Calculations on pyrochlore Cd2Sb2O7 with HSE06, of the electrons alone, at long wavelengths yield a birefringence Δn of 0.000 and a refractive index of 1.991.

Calculations on pyrochlore Zr2La2O7 with HSE06, of the electrons alone, at long wavelengths yield a birefringence Δn of 0.000 and a refractive index of 2.045.